DFT results

The (100) surface plane of Ag3PTe4 (space group Pmn2_1) (film 4.3 angstroms in thickness) was studied in SOGGA (remark: doubtful: it includes the strain energy of another functional's geometry), where its surface energy equals 0.40 J/m². Within HSE06 hybrid DFT, W substituting for Mo in Mo6BiSe8 (space group R-3) (1 in 12) (remark: doubtful: the cells may differ in a second way, such as a distortion that only some of them made, so their differences needn't come from the stated change) is found to have a density of states within about 0.4 eV of the Fermi level of 0.259 states/eV per atom. Within HSE06 hybrid DFT, V(Cu)^0 in PdCuZnAl (space group P4mm) (32-atom supercell, referenced to the pure elements) (remark: doubtful: it includes the strain energy of another functional's geometry) is found to have a defect formation energy of 0.61 eV. Ti(i)^0 in Ti2MoC2Si (space group P-6m2) (48-atom host supercell) was studied in HSE06 hybrid DFT, where its density of states within about 0.4 eV of the Fermi level equals 0.307 states/eV per atom. Within r2SCAN meta-GGA, Ti(Pd) (11-fold site) in Pd2Ge (space group P31m) (1 in every 18 substituted) is found to have a density of states within about 0.4 eV of the Fermi level of 0.326 states/eV per atom. The (100) surface of Zr6B2CS3 (space group C2/m) (15.0 Å film) was studied in HSE06 hybrid DFT, where its work function equals 3.56 eV. HgGeF6 (space group R-3) was studied in PBEsol+D3, where its calculated widest gap near the Fermi level equals 2.642 eV and its calculated gap between filled and empty levels equals 2.642 eV. Within DFT-LDA, V(Cr)^0 in TiTaCr4 (space group F-43m) (24-atom supercell, referenced to the pure elements) (remark: doubtful: it includes the strain energy of another functional's geometry) is found to have a defect formation energy of 3.52 eV. Within DFT (PBEsol), γ′-Ni3Al (space group Pm-3m) is found to have a density of states within about 0.4 eV of the Fermi level of 0.950 states/eV per atom, a spin polarisation near the Fermi level of -24.61 %, a shear modulus (Hill average) of 95.94 GPa, a Young's modulus (Hill average) of 248.8 GPa, an elastic constant C11 of 271.8 GPa and an elastic constant C12 of 170.0 GPa. Measurements on Ni3Al (Pm-3m) find a shear modulus of 77.8 GPa (L1_2), a Young's modulus of 200 GPa (L1_2, 298 K), a C11 of 230 GPa (L1_2, extrapolated to 0 K) and a C12 of 148 GPa (γ'). A neutral Mg vacancy (6-fold site) in Mg2GaAl3O8 (space group R3m) (56-atom cell, from the pure elements) was studied in r2SCAN meta-GGA, where its defect formation energy equals 9.39 eV. LaY5Bi6 (space group C2/m) was studied in DFT (PBEsol), where its density of states within about 0.4 eV of the Fermi level equals 0.173 states/eV per atom. V(Mg)^0 (9-fold site) in Mg4Ga2N (space group I4_1/amd) (28-atom supercell, referenced to the pure elements) was studied in r2SCAN meta-GGA, where its defect formation energy equals 1.44 eV. The (11-20) surface plane of PtPd5 (space group P-6m2) (film 8.2 angstroms in thickness) was studied in HSE12s, where its work function equals 4.92 eV. Zn4S3Te (space group Cm) was studied in HSE06 hybrid DFT, where its onset of strong absorption (10 per μm) equals 3.849 eV, its reflectance at 589 nm equals 20.11 %, its refractive index at 589 nm equals 2.626, its extinction coefficient at 589 nm equals 0.039, its refractive index at 193 nm equals 3.255 and its extinction coefficient at 193 nm equals 2.067. A (10-10) film of Hf2AlB6 (about 9 Å thick ({11-20} on the underlying hexagonal axes), with Zr for the outermost Hf) was studied in r2SCAN meta-GGA (remark: doubtful), where its density of states within about 0.2 eV of the Fermi level equals 0.308 states/eV per atom. V(W)^0 in WCr2PtN (space group P4/mmm) (40-atom supercell, referenced to the pure elements) was studied in DFT (PBEsol), where its defect formation energy equals 0.98 eV. Within r2SCAN meta-GGA, the (010) surface plane of Sc3Mn2PdGe3 (space group Amm2) (film 5.6 angstroms in thickness) (remark: not the ground state; doubtful) is found to have a work function of 3.49 eV. Within DFT (PBEsol), Cd(In) (site 2 of 2) in InGaSb2 (space group R3m) (1 in every 8 substituted) is found to have a substitution energy of 0.35 eV. The (11-20) surface of YScAu2Ge2 (space group P3m1) (8.7 Å film) was studied in r2SCAN+D3(BJ)+SOC, where its electron affinity equals 3.97 eV. Within HSE06 hybrid DFT, the (010) surface of MgHg2SSe2 (space group Cmc21) (3.6 Å film) is found to have a calculated smallest direct gap of 2.360 eV. Within HSE06 hybrid DFT, the (10-10) surface plane of Y3MnAl3Si2 (space group P-62m) (film 11.8 angstroms in thickness) (remark: not the ground state) is found to have a net moment of 0.36 μB per atom. Within HSE06 hybrid DFT, the (100) surface of RbCuO2 (space group C2/c) (6.4 Å film) is found to have an electron affinity of 1.01 eV. The (10-10) surface plane of MgAu2AgAl2 (space group P-3m1) (film 7.8 angstroms in thickness) was studied in DFT (PBEsol), where its surface energy equals 1.19 J/m². Within HSE06 hybrid DFT, Cl(Se)^0 in a sheet of ScSeCl (36-atom host supercell) (remark: doubtful) is found to have a work function of 4.28 eV.